Experiment gives GeTe (rhombohedral, R3m) a highest zone-centre phonon of 122 cm⁻¹ (A1 mode, Raman). Within r2SCAN+D4, GeTe (germanium telluride) [Cmc2₁, #36] is found to have a wavenumber of the most intense Raman band in the region above 50 cm⁻¹ of 133 cm-1, a differential Raman cross-section per unit volume of the most intense peak above 50 cm⁻¹ of 184941 10⁻⁹ per cm and steradian, a Raman efficiency summed over all non-longitudinal modes above 50 cm⁻¹ of 372574 10⁻⁹ per cm and steradian, an area of the dominant Raman line normalised to that of the whole spectrum of 50 % and a highest Γ-point phonon frequency without LO–TO splitting of 184 cm-1.